DFT results

Within DFT-PBEsol, the (10-10) face of C14 Laves phase NbFe$_2$ (4.1 Å thick) is found to have a γ$_{surf}$ of 3.17 J m⁻².

Within PET-OMat-S (machine-learned potential), the (110) face of PtNi$_5$ in Pmmm, No. 47 (6.3 Å thick) is found to have a γ$_{surf}$ of 1.87 J m⁻².

The (11-20) face of ZnSnN$_2$ in P-6m2, No. 187 (3.6 Å thick) was studied in DFT (LDA), where its γ$_{surf}$ equals 1.31 J m⁻².

The (010) surface of TaNbO5 in Cm (9.6 Å film) was studied in vdW-DF-C09 (remark: doubtful: it includes the strain energy of another functional's geometry), where its γ$_{surf}$ equals 1.02 J m⁻².

Within optB88-vdW, the (010) face of TiTaAl$_4$ in Amm2, No. 38 (5.9 Å thick) (remark: doubtful: it includes the strain energy of another functional's geometry) is found to have a γ$_{surf}$ of 1.84 J m⁻².

The (100) face of Co$_6$Pd in C2/m, No. 12 (7.8 Å thick) was studied in PET-OMat-S (machine-learned potential), where its γ$_{surf}$ equals 2.51 J m⁻².

The (10-10) face of MgZnO$_2$ in R-3m, No. 166 (3.5 Å thick) was studied in MACE-MPA-0 (machine-learned potential), where its γ$_{surf}$ equals 1.39 J m⁻².

Within PET-OMAD-S (machine-learned potential), the (11-20) surface of PtAu in P-6m2 (12.5 Å film) is found to have a γ$_{surf}$ of 1.53 J m⁻².

The (100) surface of AuCu2Sn in Ama2 (8.9 Å film) was studied in PW91 (remark: doubtful: it includes the strain energy of another functional's geometry), where its γ$_{surf}$ equals 0.92 J m⁻².

The (10-10) face of CdMn$_3$Te$_4$ in P-3m1, No. 164 (11.0 Å thick) was studied in RPBE (remark: not the ground state; doubtful: it includes the strain energy of another functional's geometry), where its γ$_{surf}$ equals 0.31 J m⁻².

Within SevenNet-l3i5 (machine-learned potential), the (11-20) face of GaAlN$_2$ in P3m1, No. 156 (6.3 Å thick) is found to have a γ$_{surf}$ of 1.88 J m⁻².

Within PET-OMAD-S (machine-learned potential), the (100) surface of Ti2CSi in Imm2 (8.8 Å film) is found to have a γ$_{surf}$ of 2.32 J m⁻².